Computed values

compound	case	method	remark	result
reaction AlH3(N(CH3)3)* → AlH2(N(CH3)3)* + H* on Al-terminated RuAl(100) precovered with 13.0 F per nm²	surface cell area 1.07 nm²	optB88-vdW//rev-vdW-DF2	the same calculation in rev-vdW-DF2 missed its lab check on clean surfaces' barriers; the layer rearranges into a higher form than its reference, and a lower one may exist; an adsorbed state may be short-lived; the surface itself rearranges; no saddle, as the path falls straight to the products; the top lies below the separated reactants or products	activation energy along the proposed path, from the adsorbed reactant -0.07 eV
vapor-phase ligand metathesis of InCl3 with SiF4 giving InCl2F and SiClF3	-	ωB97M-V//ωB97X-D3(BJ)	-	Eckart-barrier tunneling enhancement factor at the highest saddle point at 100 °C 1; Eckart-barrier tunneling enhancement factor at the highest saddle point at 200 °C 1; Eckart-barrier tunneling enhancement factor at the highest saddle point at 300 °C 1; Eckart-barrier tunneling enhancement factor at the highest saddle point at 400 °C 1
surface-fluorinated monoclinic HfO2(001) bearing 7.6 bridging fluorine atoms per square nanometer	Cl atom (bonded to Cl) of intact adsorbed Cl2, adsorbate coverage of 0.95 per nm²	r2SCAN on r2SCAN+rVV10 geometries	one of several forms of this termination; the surface is metastable, as it has a lower form; less sure, as electrons probably drifted into a level that the hole pulls down	final-state partial charge on Cl from Bader analysis, including the charge of the core hole 0.39 e; screening electrons gained by the adsorbate with the core hole (Bader count, which overstates charge transfer) 0.42
GaN	Sc(Ga)-B(Ga) pair, global-minimum configuration found for each charge state	DD-r2SCAN	not checked against measurements	charge-state transition level (+/0) referenced to the VBM 0.71 eV; shift per unit pressure of the (+1/0) defect level measured from the valence band edge, E_T − E_V -44 meV/GPa; pressure coefficient of the energy separation from the (+1/0) level up to the CBM 82 meV/GPa